1. rhombohedral TiLaO3 in No. 167: PBEsol+DMFT largest lasting magnetic moment of any d shell in the paramagnetic regime 0.377 μ_B, max. d-shell μ_inst 1.352 μ_B
2. orthorhombic Sn2In3Ca3 in No. 63: HSE06 DOS near EF (about ±0.4 eV) 0.414 states/eV per atom
3. CaMg3 in P63/mmc, (0001) surface, 10.6 Å film: HSE06 calculated energy gap 0.00 eV
4. tetragonal Pt4W in No. 87: EAM (force field) mean atomic volume 15.7 Å^3/atom